First-principles data

DFT (r2SCAN) predicts that Ge on Si's site next to interstitial Cl in diamond cubic Si (Fd-3m) (charge +1, C1 symmetry, local vibrational mode: the only one, an asymmetric Si-Cl-Si stretch) (remark: may depend on the cell's size and k-points) has a harmonic wavenumber of 533 cm-1 and a harmonic wavenumber (³⁷Cl in place of ³⁵Cl at the defect's Cl) of 531 cm-1.

DFT (r2SCAN) gives an added Y atom in a-Ta4N5 (relaxation started from the biggest holes in the network, averaged over sites) (remark: a learned potential made the glass) a q_Bader(Y) at the energy minimum of 1.92 e, a Bader volume of Y at rest of 12.8 Å3, a local moment on the Y atom at its resting site of 0.0 μ_B and a nearest-neighbour distance from Y at its equilibrium position of 2.29 angstrom.